DFT results

At the DFT (r2SCAN) level, the (101) face of Zr2Ir in I4/mcm, No. 140 (6.4 Å thick film) shows a work function of 3.8 eV.
At the SCAN+rVV10 level, the (101) face of TaAl in I41/amd, No. 141 (10.7 Å thick film) shows a work function of 4.4 eV.
According to DFT (PBEsol), the (110) face of TiRuRhIn in F-43m, No. 216 (6.6 Å thick film) has a work function of 4.4 eV.
At the DFT (r2SCAN) level, the (100) face of Ti5MoCu2 in I4/mmm, No. 139 (11.1 Å thick film) shows a work function of 4.2 eV.
At the v2-sregTM level, the (100) face of ScTiP in P4/nmm, No. 129 (13.0 Å thick film) shows a work function of 3.8 eV.
At the hybrid DFT (HSE06) level, the (100) surface of LaPtAuAl2 in P4/nmm (4.4 Å film) shows a work function of 3.3 eV.
According to r2SCAN+SOC, the (101) face of ScTi4Ir5 in P4/mmm, No. 123 (8.7 Å thick film) has a work function of 3.9 eV.
At the DFT (r2SCAN) level, the (010) surface of InBiTe in Pnma (4.4 Å film) shows a work function of 5.0 eV.
According to HSE03, the (110) face of ScAgZn2 in F-43m, No. 216 (6.8 Å thick film) has a work function of 4.0 eV.
At the DFT (r2SCAN) level, a (101) film of Hf3Si2 (about 8 Å thick, with Ta for the outermost Hf) shows a work function of 4.0 eV.
According to DFT (r2SCAN), the (100) face of BaPt4Si4 in I4/m, No. 87 (8.4 Å thick film) has a work function of 4.2 eV.
At the DFT (PBEsol) level, the (100) face of Ti2PdZn in I4/mmm, No. 139 (5.8 Å thick film) shows a work function of 4.1 eV.
According to DFT (PBEsol), the (11-20) face of Ba2NiCu in R3m, No. 160 (6.4 Å thick film) has a work function of 2.5 eV.
At the DFT (r2SCAN) level, the (010) surface of Ti6O in Cmmm (12.2 Å film) shows a work function of 3.4 eV.
At the DFT (PBEsol) level, the (111) face of PuRh3 in Pm-3m, No. 221 (4.5 Å thick film) shows a work function of 4.0 eV.
According to r2SCAN+rVV10, the (100) face of BaNi3P2 in C2/m, No. 12 (6.6 Å thick film) has a work function of 2.4 eV.
According to hybrid DFT (HSE06), the (11-20) face of W2MoSiC4 in P3m1, No. 156 (6.2 Å thick film) (remark: doubtful: this k-mesh is coarse for a metal) has a work function of 4.7 eV.
At the DFT (LDA) level, the (010) face of ScZr5N6 in C2/m, No. 12 (4.8 Å thick film) shows a work function of 3.5 eV.
According to hybrid DFT (HSE06), the (110) surface of RhCo in P4/mmm (9.2 Å film) (remark: doubtful: the run may have ended in a false, metastable or unconverged electronic or spin state) has a work function of 4.5 eV.
At the DFT (r2SCAN) level, the (001) face of Nb5Ru6Pd in Immm, No. 71 (6.4 Å thick film) shows a work function of 4.7 eV.
According to DFT (LDA), a (0001) film of Ru4Co (about 11 Å thick ({111} on the underlying cubic axes)) has a work function of 5.2 eV.
At the DFT (r2SCAN) level, the (110) face of IrPt8 in I4/mmm, No. 139 (17.6 Å thick film) shows a work function of 5.7 eV.
At the vdW-DF-C09 level, a (100) thin film of Ca2Au2Al (ca. 15 Å thick, in the ordered crystal's own setting) shows a work function of 2.2 eV.
According to OFR2, the (11-20) face of Au3ZnSn3 in R-3, No. 148 (7.9 Å thick film) has a work function of 4.3 eV.